Computed values

With optB88-vdW//rev-vdW-DF2, we obtain for the reaction RhF6* + Si* → RhF5* + SiF* on Rh(111) precovered with 9.9 Si per nm² (1.01 nm² cell) (remark: the same calculation in rev-vdW-DF2 missed its lab check on clean surfaces' barriers; an adsorbed state may be short-lived; it may split as it lands; the surface itself rearranges; only an estimate, as no saddle converged) an activation barrier from the separately adsorbed reactants of 0.63 eV.
Calculations on the reaction Ir(cod)(Cp)* + O* → Ir(cyclo[CCHCHCHCH])(cod)* + OH* on Ir(100) (cod: 1,5-cyclooctadiene) with optB88-vdW//rev-vdW-DF2 (remark: the same calculation in rev-vdW-DF2 missed its lab check; a lower minimum lies just before the saddle) yield an activation barrier from the separately adsorbed reactants of 0.48 eV.